Simulation summary

Th₃PN₃ (R3̄, #148)
functional: r2SCAN
r2SCAN-BTE κl ∥ a at 300 K: 11.25 W/m-K
κL along b at 300 K (r2SCAN, phonon BTE): 11.25 W/m-K
r2SCAN BTE lattice thermal conductivity along c at 300 K: 5.77 W/m-K
cutoff MFP giving half of the total lattice thermal conductivity at 300 K by the BTE with the r2SCAN meta-GGA: 67.2 nm
directionally averaged lattice thermal conductivity κl at 300 K for a monoisotopic composition (Peierls–Boltzmann equation, r2SCAN): 9.42 W/m-K
r2SCAN BTE 4ph share of heat-carrying phonon scattering at T = 300 K: 2.7 %

HgCd₂O₃ (R3̄m, #166)
functional: r2SCAN
r2SCAN-BTE κl ∥ a at 300 K: 5.12 W/m-K
κL along b at 300 K (r2SCAN, phonon BTE): 5.12 W/m-K
r2SCAN BTE lattice thermal conductivity along c at 300 K: 6.96 W/m-K
cutoff MFP giving half of the total lattice thermal conductivity at 300 K by the BTE with the r2SCAN meta-GGA: 30.3 nm
directionally averaged lattice thermal conductivity κl at 300 K for a monoisotopic composition (Peierls–Boltzmann equation, r2SCAN): 5.78 W/m-K
r2SCAN BTE 4ph share of heat-carrying phonon scattering at T = 300 K: 8.4 %

strontium gallium tantalate (I4/m, #87)
functional: r2SCAN
r2SCAN-BTE κl ∥ a at 300 K: 4.24 W/m-K
κL along b at 300 K (r2SCAN, phonon BTE): 4.24 W/m-K
r2SCAN BTE lattice thermal conductivity along c at 300 K: 5.25 W/m-K
cutoff MFP giving half of the total lattice thermal conductivity at 300 K by the BTE with the r2SCAN meta-GGA: 3.5 nm
directionally averaged lattice thermal conductivity κl at 300 K for a monoisotopic composition (Peierls–Boltzmann equation, r2SCAN): 4.58 W/m-K
r2SCAN BTE 4ph share of heat-carrying phonon scattering at T = 300 K: 14.1 %

SrCaMgAs₂ (Cmc2₁, #36)
functional: r²SCAN+rVV10
r2SCAN-BTE κl ∥ a at 300 K: 3.61 W/m-K
κL along b at 300 K (r2SCAN, phonon BTE): 2.26 W/m-K
r2SCAN BTE lattice thermal conductivity along c at 300 K: 2.62 W/m-K
cutoff MFP giving half of the total lattice thermal conductivity at 300 K by the BTE with the r2SCAN meta-GGA: 25.8 nm
directionally averaged lattice thermal conductivity κl at 300 K for a monoisotopic composition (Peierls–Boltzmann equation, r2SCAN): 2.86 W/m-K
r2SCAN BTE 4ph share of heat-carrying phonon scattering at T = 300 K: 8.2 %

ZnAlON (Pmc2₁, #26)
functional: r2SCAN
r2SCAN-BTE κl ∥ a at 300 K: 40.43 W/m-K
κL along b at 300 K (r2SCAN, phonon BTE): 25.59 W/m-K
r2SCAN BTE lattice thermal conductivity along c at 300 K: 27.64 W/m-K
cutoff MFP giving half of the total lattice thermal conductivity at 300 K by the BTE with the r2SCAN meta-GGA: 205.4 nm
directionally averaged lattice thermal conductivity κl at 300 K for a monoisotopic composition (Peierls–Boltzmann equation, r2SCAN): 32.51 W/m-K
r2SCAN BTE 4ph share of heat-carrying phonon scattering at T = 300 K: 7.6 %

AgMgGaTe₃ (Cm, #8)
functional: r²SCAN+rVV10
r2SCAN-BTE κl ∥ a at 300 K: 1.72 W/m-K
κL along b at 300 K (r2SCAN, phonon BTE): 2.52 W/m-K
r2SCAN BTE lattice thermal conductivity along c at 300 K: 1.72 W/m-K
cutoff MFP giving half of the total lattice thermal conductivity at 300 K by the BTE with the r2SCAN meta-GGA: 44.3 nm
directionally averaged lattice thermal conductivity κl at 300 K for a monoisotopic composition (Peierls–Boltzmann equation, r2SCAN): 2.00 W/m-K
r2SCAN+rVV10 four-phonon scattering fraction for heat-carrying modes at 300 K: 26.4 %

CaSc₂Te₄ (P2/m, #10)
functional: r²SCAN+rVV10
r2SCAN-BTE κl ∥ a at 300 K: 4.80 W/m-K
κL along b at 300 K (r2SCAN, phonon BTE): 5.78 W/m-K
r2SCAN BTE lattice thermal conductivity along c at 300 K: 3.17 W/m-K
cutoff MFP giving half of the total lattice thermal conductivity at 300 K by the BTE with the r2SCAN meta-GGA: 26.3 nm
directionally averaged lattice thermal conductivity κl at 300 K for a monoisotopic composition (Peierls–Boltzmann equation, r2SCAN): 4.56 W/m-K
r2SCAN BTE 4ph share of heat-carrying phonon scattering at T = 300 K: 6.7 %

tetraboron carbide (Cm, #8)
functional: r2SCAN
r2SCAN-BTE κl ∥ a at 300 K: 148.56 W/m-K
κL along b at 300 K (r2SCAN, phonon BTE): 152.75 W/m-K
r2SCAN BTE lattice thermal conductivity along c at 300 K: 152.26 W/m-K
cutoff MFP giving half of the total lattice thermal conductivity at 300 K by the BTE with the r2SCAN meta-GGA: 393.8 nm
directionally averaged lattice thermal conductivity κl at 300 K for a monoisotopic composition (Peierls–Boltzmann equation, r2SCAN): 176.29 W/m-K
r2SCAN BTE 4ph share of heat-carrying phonon scattering at T = 300 K: 0.8 %
measured: B4C (B4C type, R-3m): thermal conductivity = 27 W/(m K); B4C (rhombohedral, R-3m): thermal conductivity = 28 W/(m K) (ceramic, 293 K)

Ti₂SnO₆ (P3̄1m, #162)
functional: r2SCAN
r2SCAN-BTE κl ∥ a at 300 K: 8.29 W/m-K
κL along b at 300 K (r2SCAN, phonon BTE): 8.29 W/m-K
r2SCAN BTE lattice thermal conductivity along c at 300 K: 7.93 W/m-K
cutoff MFP giving half of the total lattice thermal conductivity at 300 K by the BTE with the r2SCAN meta-GGA: 74.2 nm
directionally averaged lattice thermal conductivity κl at 300 K for a monoisotopic composition (Peierls–Boltzmann equation, r2SCAN): 8.23 W/m-K
r2SCAN BTE 4ph share of heat-carrying phonon scattering at T = 300 K: 12.3 %

MgHgCd₂S₄ (I4̄2m, #121)
functional: r²SCAN+rVV10
r2SCAN-BTE κl ∥ a at 300 K: 2.10 W/m-K
κL along b at 300 K (r2SCAN, phonon BTE): 2.10 W/m-K
r2SCAN BTE lattice thermal conductivity along c at 300 K: 1.64 W/m-K
cutoff MFP giving half of the total lattice thermal conductivity at 300 K by the BTE with the r2SCAN meta-GGA: 28.5 nm
directionally averaged lattice thermal conductivity κl at 300 K for a monoisotopic composition (Peierls–Boltzmann equation, r2SCAN): 1.98 W/m-K
r2SCAN BTE 4ph share of heat-carrying phonon scattering at T = 300 K: 35.0 %

B2S2O9 (C2)
functional: r²SCAN+rVV10
r2SCAN-BTE κl ∥ a at 300 K: 16.70 W/m-K
κL along b at 300 K (r2SCAN, phonon BTE): 16.82 W/m-K
r2SCAN BTE lattice thermal conductivity along c at 300 K: 2.80 W/m-K
cutoff MFP giving half of the total lattice thermal conductivity at 300 K by the BTE with the r2SCAN meta-GGA: 19.3 nm
directionally averaged lattice thermal conductivity κl at 300 K for a monoisotopic composition (Peierls–Boltzmann equation, r2SCAN): 12.19 W/m-K
r2SCAN BTE 4ph share of heat-carrying phonon scattering at T = 300 K: 11.7 %

Sr₄TiN₄ (P1̄, #2)
functional: r2SCAN
r2SCAN-BTE κl ∥ a at 300 K: 2.81 W/m-K
κL along b at 300 K (r2SCAN, phonon BTE): 2.57 W/m-K
r2SCAN BTE lattice thermal conductivity along c at 300 K: 2.56 W/m-K
cutoff MFP giving half of the total lattice thermal conductivity at 300 K by the BTE with the r2SCAN meta-GGA: 35.2 nm
directionally averaged lattice thermal conductivity κl at 300 K for a monoisotopic composition (Peierls–Boltzmann equation, r2SCAN): 2.72 W/m-K
r2SCAN BTE 4ph share of heat-carrying phonon scattering at T = 300 K: 7.5 %

monoclinic ScOF (P21/c)
functional: r2SCAN
r2SCAN-BTE κl ∥ a at 300 K: 6.52 W/m-K
κL along b at 300 K (r2SCAN, phonon BTE): 8.20 W/m-K
r2SCAN BTE lattice thermal conductivity along c at 300 K: 9.14 W/m-K
cutoff MFP giving half of the total lattice thermal conductivity at 300 K by the BTE with the r2SCAN meta-GGA: 10.3 nm
directionally averaged lattice thermal conductivity κl at 300 K for a monoisotopic composition (Peierls–Boltzmann equation, r2SCAN): 8.02 W/m-K
r2SCAN BTE 4ph share of heat-carrying phonon scattering at T = 300 K: 7.8 %

NaSi₂N₃ (Cmc2₁, #36)
functional: r2SCAN
r2SCAN-BTE κl ∥ a at 300 K: 34.16 W/m-K
κL along b at 300 K (r2SCAN, phonon BTE): 39.92 W/m-K
r2SCAN BTE lattice thermal conductivity along c at 300 K: 42.20 W/m-K
cutoff MFP giving half of the total lattice thermal conductivity at 300 K by the BTE with the r2SCAN meta-GGA: 189.7 nm
directionally averaged lattice thermal conductivity κl at 300 K for a monoisotopic composition (Peierls–Boltzmann equation, r2SCAN): 38.97 W/m-K
r2SCAN BTE 4ph share of heat-carrying phonon scattering at T = 300 K: 5.3 %

gallium(II) oxide (Imm2, #44)
functional: r2SCAN
r2SCAN-BTE κl ∥ a at 300 K: 43.22 W/m-K
κL along b at 300 K (r2SCAN, phonon BTE): 22.82 W/m-K
r2SCAN BTE lattice thermal conductivity along c at 300 K: 32.14 W/m-K
cutoff MFP giving half of the total lattice thermal conductivity at 300 K by the BTE with the r2SCAN meta-GGA: 75.7 nm
directionally averaged lattice thermal conductivity κl at 300 K for a monoisotopic composition (Peierls–Boltzmann equation, r2SCAN): 33.33 W/m-K
r2SCAN BTE 4ph share of heat-carrying phonon scattering at T = 300 K: 9.3 %

Mg₂ZnSe₂S (Cmc2₁, #36)
functional: r2SCAN
r2SCAN-BTE κl ∥ a at 300 K: 9.84 W/m-K
κL along b at 300 K (r2SCAN, phonon BTE): 10.83 W/m-K
r2SCAN BTE lattice thermal conductivity along c at 300 K: 11.17 W/m-K
cutoff MFP giving half of the total lattice thermal conductivity at 300 K by the BTE with the r2SCAN meta-GGA: 143.5 nm
directionally averaged lattice thermal conductivity κl at 300 K for a monoisotopic composition (Peierls–Boltzmann equation, r2SCAN): 11.03 W/m-K
r2SCAN BTE 4ph share of heat-carrying phonon scattering at T = 300 K: 10.8 %

Ba₃Mo₂O₉ (R3̄c, #167)
functional: r2SCAN
r2SCAN-BTE κl ∥ a at 300 K: 1.08 W/m-K
κL along b at 300 K (r2SCAN, phonon BTE): 1.08 W/m-K
r2SCAN BTE lattice thermal conductivity along c at 300 K: 1.38 W/m-K
cutoff MFP giving half of the total lattice thermal conductivity at 300 K by the BTE with the r2SCAN meta-GGA: 5.9 nm
directionally averaged lattice thermal conductivity κl at 300 K for a monoisotopic composition (Peierls–Boltzmann equation, r2SCAN): 1.19 W/m-K
r2SCAN BTE 4ph share of heat-carrying phonon scattering at T = 300 K: 23.3 %

Sc₄Hf₃O₁₂ (P1̄, #2)
functional: r2SCAN
r2SCAN-BTE κl ∥ a at 300 K: 3.12 W/m-K
κL along b at 300 K (r2SCAN, phonon BTE): 2.50 W/m-K
r2SCAN BTE lattice thermal conductivity along c at 300 K: 2.85 W/m-K
cutoff MFP giving half of the total lattice thermal conductivity at 300 K by the BTE with the r2SCAN meta-GGA: 36.1 nm
directionally averaged lattice thermal conductivity κl at 300 K for a monoisotopic composition (Peierls–Boltzmann equation, r2SCAN): 2.87 W/m-K
r2SCAN BTE 4ph share of heat-carrying phonon scattering at T = 300 K: 17.0 %

BiGaSe₃ (P2₁/m, #11)
functional: r²SCAN+rVV10
r2SCAN-BTE κl ∥ a at 300 K: 0.62 W/m-K
κL along b at 300 K (r2SCAN, phonon BTE): 4.20 W/m-K
r2SCAN BTE lattice thermal conductivity along c at 300 K: 1.03 W/m-K
cutoff MFP giving half of the total lattice thermal conductivity at 300 K by the BTE with the r2SCAN meta-GGA: 19.1 nm
directionally averaged lattice thermal conductivity κl at 300 K for a monoisotopic composition (Peierls–Boltzmann equation, r2SCAN): 1.99 W/m-K
r2SCAN BTE 4ph share of heat-carrying phonon scattering at T = 300 K: 9.7 %

Sr₂OTe (P4/nmm, #129)
functional: r2SCAN
r2SCAN-BTE κl ∥ a at 300 K: 4.43 W/m-K
κL along b at 300 K (r2SCAN, phonon BTE): 4.43 W/m-K
r2SCAN BTE lattice thermal conductivity along c at 300 K: 3.01 W/m-K
cutoff MFP giving half of the total lattice thermal conductivity at 300 K by the BTE with the r2SCAN meta-GGA: 15.1 nm
directionally averaged lattice thermal conductivity κl at 300 K for a monoisotopic composition (Peierls–Boltzmann equation, r2SCAN): 4.01 W/m-K
r2SCAN BTE 4ph share of heat-carrying phonon scattering at T = 300 K: 15.1 %

chalcopyrite CdSiAs2 (I-42d)
functional: r2SCAN
r2SCAN-BTE κl ∥ a at 300 K: 7.94 W/m-K
κL along b at 300 K (r2SCAN, phonon BTE): 7.94 W/m-K
r2SCAN BTE lattice thermal conductivity along c at 300 K: 7.08 W/m-K
cutoff MFP giving half of the total lattice thermal conductivity at 300 K by the BTE with the r2SCAN meta-GGA: 241.1 nm
directionally averaged lattice thermal conductivity κl at 300 K for a monoisotopic composition (Peierls–Boltzmann equation, r2SCAN): 7.76 W/m-K
r2SCAN BTE 4ph share of heat-carrying phonon scattering at T = 300 K: 13.8 %

CdSbP (C2, #5)
functional: r²SCAN+rVV10
r2SCAN-BTE κl ∥ a at 300 K: 3.29 W/m-K
κL along b at 300 K (r2SCAN, phonon BTE): 2.18 W/m-K
r2SCAN BTE lattice thermal conductivity along c at 300 K: 2.46 W/m-K
cutoff MFP giving half of the total lattice thermal conductivity at 300 K by the BTE with the r2SCAN meta-GGA: 56.3 nm
directionally averaged lattice thermal conductivity κl at 300 K for a monoisotopic composition (Peierls–Boltzmann equation, r2SCAN): 2.59 W/m-K
r2SCAN BTE 4ph share of heat-carrying phonon scattering at T = 300 K: 10.0 %

Sr₂SeS (R3̄m, #166)
functional: r2SCAN
r2SCAN-BTE κl ∥ a at 300 K: 7.09 W/m-K
κL along b at 300 K (r2SCAN, phonon BTE): 7.09 W/m-K
r2SCAN BTE lattice thermal conductivity along c at 300 K: 7.29 W/m-K
cutoff MFP giving half of the total lattice thermal conductivity at 300 K by the BTE with the r2SCAN meta-GGA: 32.3 nm
directionally averaged lattice thermal conductivity κl at 300 K for a monoisotopic composition (Peierls–Boltzmann equation, r2SCAN): 7.29 W/m-K
r2SCAN BTE 4ph share of heat-carrying phonon scattering at T = 300 K: 9.9 %

Ti₈Al₄C₃O (P3̄m1, #164)
functional: r2SCAN
remark: without scattering by electrons; metallic, and in good metals electrons carry most of the heat; the lattice part leaves out scattering by electrons, so may be too high
r2SCAN-BTE κl ∥ a at 300 K: 27.34 W/m-K
κL along b at 300 K (r2SCAN, phonon BTE): 27.34 W/m-K
r2SCAN BTE lattice thermal conductivity along c at 300 K: 9.78 W/m-K
directionally averaged lattice thermal conductivity κl at 300 K for a monoisotopic composition (Peierls–Boltzmann equation, r2SCAN): 23.23 W/m-K
largest eigenvalue of κ_lat (r2SCAN, phonon BTE, T = 300 K): 27.34 W/m-K